palladium impurity at the CSL Σ5 (210)[001] symmetric tilt boundary in fcc rhodium (A = 0.81 nm² per solute) was studied in r2SCAN (remark: not checked against measurements; the host has moments that may be an artifact), where its free surface segregation energy E_seg (bulk Rh substitutional reference, most stable site on either fracture surface, exothermic negative) equals -0.80 eV.